Compound, Symmetry, System, Functional, Result
Mn3Fe3PtNi, P4mm, -, PBEsol+DMFT, maximum dynamically screened moment of a d shell in the paramagnetic state 3.562 μ_B; highest instantaneous on-site magnetic moment of the d electrons 3.721 μ_B
Ru2HfVN4, R3m, in the Al2HfVN4 lattice, PBEsol+DMFT, maximum dynamically screened moment of a d shell in the paramagnetic state 0.332 μ_B; highest instantaneous on-site magnetic moment of the d electrons 1.659 μ_B; effective mass enhancement 1.276